| compound | symmetry | system | theory | near-Fermi-level density of states (DOS, window half-width ≈ 0.4 eV) [states/eV per atom] | E(ε) − E(0) [meV atom⁻¹] | average in-plane stress (tensile positive) [GPa] |
|---|---|---|---|---|---|---|
| HfZrNi2Al2 | Amm2 | (001) biaxial strain, ε = +2% | PBEsol | 0.541 | 9.053 | 4.497 |